DFT results

CaEu4O5 (space group I4/m); r2SCAN+U, with Eu²⁺ and U = 5 eV; energy position of the first unoccupied 4f state from r²SCAN+U: 12.5 eV; position of the highest occupied 4f level (r2SCAN+U): 2.3 eV
Pt3Ga5Sn (space group P3m1, No. 156); r2SCAN; mass density: 10.61 g cm⁻³; decomposition energy ΔE_d (compound minus competing phases): 9 meV/atom; cohesive energy: 4.42 eV per atom; density of states at the Fermi energy: 0.38 per eV per atom